| crystal | system | theory | remark | result |
|---|---|---|---|---|
| SiF$_4$ adsorbed on silicon (100)-(2×1) terminated with one H per dimer atom | molecular adsorption, coverage 0.85 nm⁻² | r2SCAN+rVV10 | - | Bader charge on the adsorbate (net, positive for electron loss) -0.05 e; vacuum-level change caused by the adsorbate 0.04 eV |
| TiN(111) with 1 ML NH on the next N sites and adsorbed NH$_3$ | molecular adsorption, coverage 1.08 nm⁻² | r2SCAN+rVV10 | an idealized termination | Bader charge on the adsorbate (net, positive for electron loss) -0.01 e; change in surface work function due to the adsorbate 0.09 eV |
| CCCCC adspecies on the Si-terminated (011) surface of PtSi (cell axes b < a < c) | - | rev-vdW-DF2 | - | Bader charge on the adsorbate (net) -2.25 e; adsorption-induced work function change at a coverage of one adsorbate per 1.58 nm² 0.20 eV; highest adsorbate normal-mode frequency (harmonic approximation) 1868 cm^-1 |
| atomic P adsorbed on Ni-terminated δ-Ni2Si(100) (axes b < a < c) | - | rev-vdW-DF2 | the surface itself rearranges | Bader charge on the adsorbate (net) -0.46 e; adsorption-induced work function change at a coverage of one adsorbate per 1.05 nm² 0.09 eV; highest adsorbate normal-mode frequency (harmonic approximation) 316 cm^-1 |
| Nb(OEt)5 adsorbed on bare Cu(111) | coverage 0.67 per nm², intact | r2SCAN+rVV10 | - | Bader charge on the adsorbate (net, positive for electron loss) -0.17 e; change in surface work function due to the adsorbate -1.33 eV |
| aniline adsorbed on bare hexagonal La2O3(0001) | molecular adsorption, coverage 0.83 nm⁻² | r2SCAN+rVV10 | - | Bader charge on the adsorbate (net, positive for electron loss) 0.01 e; vacuum-level change caused by the adsorbate -0.12 eV |
| CH2CHC adsorbed on Si-terminated IrSi(011) (axes b < a < c) | - | rev-vdW-DF2 | - | Bader charge on the adsorbate (net) -0.91 e; adsorption-induced work function change at a coverage of one adsorbate per 1.57 nm² -0.13 eV; highest adsorbate normal-mode frequency (harmonic approximation) 3032 cm^-1 |
| SiMe3(OEt) adsorbed on amorphous SiO2 with 4.1 Si-CH3 per nm² | coverage 0.69 per nm², intact | r2SCAN+rVV10 | one small patch, and a learned potential made the glass | Bader charge on the adsorbate (net, positive for electron loss) 0.01 e; vacuum-level change caused by the adsorbate 0.04 eV |
| Co(PF3)2 adsorbed on Al/Co-terminated CoAl(110) | - | rev-vdW-DF2 | - | Bader charge on the adsorbate (net) -0.67 e; adsorption-induced work function change at a coverage of one adsorbate per 0.91 nm² 0.63 eV; highest adsorbate normal-mode frequency (harmonic approximation) 853 cm^-1 |
| adsorbed CH on Si-terminated C54-TiSi$_2$(111) | - | rev-vdW-DF2 | - | Bader charge on the adsorbate (net) -1.78 e; adsorption-induced work function change at a coverage of one adsorbate per 1.36 nm² -0.07 eV; highest adsorbate normal-mode frequency (harmonic approximation) 2965 cm^-1 |
| Si$_2$H$_6$ on AlN(0001) terminated by a 3:1 mix of NH$_2$ and NH$_3$ on the top Al atoms | molecular adsorption, coverage 1.00 nm⁻² | r2SCAN+rVV10 | the slab has an unscreened polarization field; some Bader basins are ill defined | Bader charge on the adsorbate (net, positive for electron loss) -0.01 e |
| O$_3$ on hydroxylated bixbyite In$_2$O$_3$(111) with 3.4 bridging OH per nm² | molecular adsorption, coverage 0.56 nm⁻² | r2SCAN+rVV10 | - | Bader charge on the adsorbate (net, positive for electron loss) -0.28 e; vacuum-level change caused by the adsorbate 0.00 eV |
| CF$_3$COOH on an amorphous Si$_2$N$_2$O substrate functionalized with NH$_2$ (1.7/nm²), OH (3.4/nm²) and NH (3.4/nm²) | molecular adsorption, coverage 0.85 nm⁻² | r2SCAN+rVV10 | one small patch, and a learned potential made the glass; the surface is metastable, as it has a lower form; at best metastable, as a reacted form is lower in r2SCAN+rVV10 | Bader charge on the adsorbate (net, positive for electron loss) -0.05 e; vacuum-level change caused by the adsorbate 0.26 eV |
| SiClCH2CHCH2 adsorbed on Ni/Si-terminated NiSi(111) | - | rev-vdW-DF2 | the surface itself rearranges | Bader charge on the adsorbate (net) -1.13 e; adsorption-induced work function change at a coverage of one adsorbate per 1.16 nm² -0.21 eV; highest adsorbate normal-mode frequency (harmonic approximation) 2993 cm^-1 |
| Ru(acac)3 adsorbed on Ru(0001), with a quarter layer of O in hcp hollows (2×2) | molecular adsorption, coverage 0.57 nm⁻² | r2SCAN+rVV10 | partly dissociated, with a bond stretched by over 18% | Bader charge on the adsorbate (net, positive for electron loss) -0.22 e; change in surface work function due to the adsorbate -1.45 eV; absolute net spin population of the adsorbate from Hirshfeld analysis 0.00 Bohr magnetons |
| acetylacetone (enol) adsorbed on chlorinated rutile TiO2(110), with 2.6 terminal Cl and 2.6 bridging Cl per nm² | molecular adsorption, coverage 0.87 nm⁻² | r2SCAN+rVV10 | - | Bader charge on the adsorbate (net, positive for electron loss) 0.12 e; vacuum-level change caused by the adsorbate -1.37 eV |
| pyridine adsorbed on bare W(110) | coverage 0.88 per nm², intact | r2SCAN+rVV10 | - | Bader charge on the adsorbate (net, positive for electron loss) -1.25 e; change in surface work function due to the adsorbate -0.70 eV |
| HfCl$_4$ adsorbed on germanium (100)-(2×1) terminated with one Cl per dimer atom | molecular adsorption, coverage 0.78 nm⁻² | r2SCAN+rVV10 | - | Bader charge on the adsorbate (net, positive for electron loss) -0.03 e; vacuum-level change caused by the adsorbate 0.35 eV |
| SiH3(NMe2) adsorbed on Mo(110), with half a layer of O in threefold hollows (2×1) | molecular adsorption, coverage 0.89 nm⁻² | r2SCAN+rVV10 | at best metastable, as a reacted form is lower in r2SCAN+rVV10 | Bader charge on the adsorbate (net, positive for electron loss) 0.12 e; change in surface work function due to the adsorbate -0.84 eV |
| CF$_2$ on clean Rh(111) | molecular adsorption, coverage 1.01 nm⁻² | r2SCAN+rVV10 | - | Bader charge on the adsorbate (net, positive for electron loss) -0.33 e; change in surface work function due to the adsorbate 0.20 eV |
| CrO$_2$Cl$_2$ adsorbate on a hydroxylated α-Al$_2$O$_3$(0001) surface with a bridging OH coverage of 15.3 per nm² | molecular adsorption, coverage 0.73 nm⁻² | r2SCAN+rVV10 | the gap nearly closes, so it's sensitive to the cell and method | Bader charge on the adsorbate (net, positive for electron loss) -0.11 e; vacuum-level change caused by the adsorbate 0.16 eV |
| SiH(NMe2)3 adsorbed on bare monoclinic ZrO2(-111) | molecular adsorption, coverage 0.75 nm⁻² | r2SCAN+rVV10 | - | Bader charge on the adsorbate (net, positive for electron loss) 0.21 e; vacuum-level change caused by the adsorbate -0.42 eV |
| CH3CCHCCH2 adsorbed on Al/Ir-terminated IrAl(110) | - | rev-vdW-DF2 | - | Bader charge on the adsorbate (net) -0.79 e; adsorption-induced work function change at a coverage of one adsorbate per 1.02 nm² -0.69 eV; highest adsorbate normal-mode frequency (harmonic approximation) 3022 cm^-1 |
| SiCl$_2$I adsorbate on Mo$_5$Si$_3$(110), Si-terminated | - | rev-vdW-DF2 | - | Bader charge on the adsorbate (net) -0.69 e; adsorption-induced work function change at a coverage of one adsorbate per 1.01 nm² -0.08 eV; highest adsorbate normal-mode frequency (harmonic approximation) 388 cm^-1 |